[scalar-relativistic ωB97M-V] an isolated pair of neutral La and Re atoms, lowest electronic state found, head-on collision, by centre-of-mass energy (remark: not checked against measurements): distance of closest approach (at 1000 eV) = 0.762 Å, distance of closest approach (at 3000 eV) = 0.563 Å
[HSE06-D3(BJ)//r²SCAN+rVV10] SiO2(101) (α-cristobalite, 4.9 single silanols/nm²), reaction Sn-O-H* + SiH(NMe2)3 → Sn-O-SiH(NMe2)2* + HNMe2 (next cycle's ligand exchange; following O-H* + SnCl4 → O-SnCl3* + HCl and then O-SnCl3* + H2O → O-SnCl2(OH)* + HCl and then O-SnCl2(OH)* + H2O → O-SnCl(OH)2* + HCl and then O-SnCl(OH)2* + H2O → O-Sn(OH)3* + HCl; the grafted Sn is bonded to one O and one OH of the surface), 1.63 nm² cell (remark: not checked against measurements; the starting surface has a lower form): reaction energy (from the separated reactants to the separated products) = -1.27 eV, reaction energy (from the separated reactants to the separated products, at the best site found) = -1.36 eV, reaction energy (from the separated reactants to the adsorbed products, before desorption) = -1.95 eV, desorption energy of the gaseous product = 0.68 eV
[r²SCAN on HSE06 geometries] beta-Ga2O3 (C2/m), Be on Ga's site next to Zr on Ga's site, charge +1, spin 1/2, on the Ga site with 4 O at a mean 1.84 Å and the Ga site with 6 O at a mean 2.00 Å, about C1 symmetry, nucleus: Zr with 6 O at 2.02 to 2.16 Å, part of the defect, 4.69 Å from the atom with the most spin: quadrupole coupling eQVzz/h of ⁹¹Zr = -29.3 MHz, net spin on the atom (in its Voronoi cell) = 0.000 electrons
[r²SCAN] monoclinic HfO2 (P21/c, No. 14), tantalum-lutetium pair (Ta_{Hf}–Lu_{Hf}), charge 0 (remark: such values missed their lab check): initial-state O 1s binding-energy shift from the perfect crystal (one atom 2.9 Å from the defect's centre, the higher in value of 2 sorts there) = 0.30 eV, initial-state O 1s binding-energy shift from the perfect crystal (one atom 3.0 Å from the defect's centre) = -0.11 eV, initial-state O 1s binding-energy shift from the perfect crystal (one atom 3.3 Å from the defect's centre) = -0.27 eV, initial-state O 1s binding-energy shift from the perfect crystal (one atom 3.7 Å from the defect's centre) = 0.23 eV, initial-state O 1s binding-energy shift from the perfect crystal (one atom 3.8 Å from the defect's centre) = -0.23 eV, initial-state O 1s binding-energy shift from the perfect crystal (one atom 4.0 Å from the defect's centre) = 0.32 eV